Simulation summary

## ScAlO<sub>3</sub> [Cm]
SevenNet-l3i5 (machine-learned potential) results
wavenumber of the lowest-lying optical phonon at the Brillouin zone centre (negative if imaginary): 43.92 cm⁻¹

## Be<sub>2</sub>YNbSi<sub>2</sub> [P-3m1]
MACE-MPA-0 (machine-learned potential) results
wavenumber of the lowest-lying optical phonon at the Brillouin zone centre (negative if imaginary): 154.8 cm⁻¹